Calculated properties

The band of the O-H stretch of OH bonded to Si (one mode per cell) at the reacting site before the step O-SiMe3* + InMe3 → O-InMe2* + SiMe4 (earlier: SiMe3(NMe2) binds at O-H and loses NMe2 as HNMe2) on low-cristobalite SiO₂(101) (single-silanol coverage: 4.9 nm⁻²) (cell area 1.6 nm²) was studied in rev-vdW-DF2 (remark: not checked against measurements), where its infrared band strength per cell for out-of-plane polarisation equals 29 km/mol.